DFT results

At the transition-state theory on optB88-vdW//r2SCAN+rVV10 level, the reaction Ru(EtCp)(dmpd) → C14H19Ru* + H* (by C-H scission; Ru(EtCp)(dmpd) = (2,4-dimethylpentadienyl)(ethylcyclopentadienyl)ruthenium) at a full inhibitor layer of butanethiol (bound by BuSH → C4H9S* + ½ H2; 6.1 per nm²), less one molecule per cell, on clean Cu(111) (10 Pa gas pressure, 1.48 nm² cell) (remark: not checked against measurements; a product has no bond to the surface, and might desorb; an unconfirmed saddle; with estimated vibrations) shows a log10(k_rev/s⁻¹) at 250 °C of -4.5.